a-InGaZnO4 (cooling rate 3 K/ps), O atom (bonded to 1 In, 1 Ga and 1 Zn; 3.26 Å from the defect) at interstitial H (charge -1; as H on metal; nearest metals Zn at 1.8 Å, Zn at 2.0 Å, Ga at 2.0 Å, Ga at 2.8 Å and Zn at 3.1 Å)
functional: r2SCAN meta-GGA
remark: not checked against measurements; a learned potential made the glass; usually not the lowest form at this charge; without the cell's charged background, about 0.2 eV higher per unit of positive charge; with the core hole its sign may differ
initial-state O 1s binding-energy shift (relative to its element's mean in the defect-free film): 0.05 eV
initial-state O 1s binding-energy shift (relative to the same atom without the defect): -0.01 eV

amorphous In-Ga-Zn oxide (In:Ga:Zn = 3:1:2), O atom (bonded to 3 In and 1 Zn; 3.01 Å from the defect) at interstitial H (charge +1; as a hydroxyl; nearest metals In at 2.6 Å, In at 2.6 Å, In at 2.7 Å, Ga at 2.8 Å and Ga at 2.9 Å)
functional: r2SCAN meta-GGA
remark: not checked against measurements; a learned potential made the glass; without the cell's charged background, about 0.2 eV higher per unit of positive charge; with the core hole its sign may differ
initial-state O 1s binding-energy shift (relative to its element's mean in the defect-free film): 0.34 eV
initial-state O 1s binding-energy shift (relative to the same atom without the defect): -0.27 eV

amorphous indium gallium zinc oxide with an atomic ratio of In:Ga:Zn = 3:1:1, O atom (bonded to 2 In, 1 Ga and 1 Zn; 3.94 Å from the defect) at interstitial H (charge -1; as a hydroxyl; nearest metals In at 2.7 Å, In at 2.7 Å, In at 3.0 Å, In at 3.3 Å and In at 3.5 Å)
functional: r2SCAN meta-GGA
remark: not checked against measurements; a learned potential made the glass; it may ionize in a larger cell; metals trap two of the electrons, and in HSE06 such forms are almost never as stable as charge +1; without the cell's charged background, about 0.2 eV higher per unit of positive charge; with the core hole its sign may differ
initial-state O 1s binding-energy shift (relative to its element's mean in the defect-free film): 0.24 eV
initial-state O 1s binding-energy shift (relative to the same atom without the defect): -0.19 eV

amorphous In-Ga-Zn oxide (In:Ga:Zn = 1:3:2), O atom (bonded to 2 In and 1 Ga; to 2 In, 1 Ga and 1 Zn without the defect; 3.18 Å from the defect) at interstitial H (charge -1; as a hydroxyl; nearest metals Ga at 2.5 Å, Zn at 2.5 Å, Ga at 2.6 Å, In at 3.0 Å and Zn at 3.4 Å)
functional: r2SCAN meta-GGA
remark: not checked against measurements; a learned potential made the glass; metals trap two of the electrons, and in HSE06 such forms are almost never as stable as charge +1; without the cell's charged background, about 0.2 eV higher per unit of positive charge; with the core hole its sign may differ
initial-state O 1s binding-energy shift (relative to its element's mean in the defect-free film): -0.46 eV
initial-state O 1s binding-energy shift (relative to the same atom without the defect): -0.85 eV

amorphous indium gallium zinc oxide with an atomic ratio of In:Ga:Zn = 5:1:3, O atom (bonded to 2 In and 2 Zn; to 3 In and 2 Zn without the defect; 3.24 Å from the defect) at an O vacancy (charge +2; the missing O was bonded to 1 In, 1 Ga and 2 Zn; nearest metals Zn at 2.0 Å, Zn at 2.3 Å, In at 2.6 Å, Ga at 2.9 Å and Ga at 3.2 Å)
functional: r2SCAN meta-GGA
remark: not checked against measurements; a learned potential made the glass; includes a lasting rearrangement of the glass; without the cell's charged background, about 0.2 eV higher per unit of positive charge; with the core hole its sign may differ
initial-state O 1s binding-energy shift (relative to its element's mean in the defect-free film): 0.19 eV
initial-state O 1s binding-energy shift (relative to the same atom without the defect): -0.13 eV

amorphous indium gallium zinc oxide with an atomic ratio of In:Ga:Zn = 2:1:1, O atom (bonded to 3 In and 1 Zn; 3.94 Å from the defect) at interstitial H (charge -1; as H on metal; nearest metals In at 1.8 Å, Zn at 1.9 Å, Zn at 1.9 Å, Zn at 2.3 Å and Ga at 3.2 Å)
functional: r2SCAN meta-GGA
remark: not checked against measurements; a learned potential made the glass; usually not the lowest form at this charge; without the cell's charged background, about 0.2 eV higher per unit of positive charge; with the core hole its sign may differ
initial-state O 1s binding-energy shift (relative to its element's mean in the defect-free film): 0.24 eV
initial-state O 1s binding-energy shift (relative to the same atom without the defect): 0.05 eV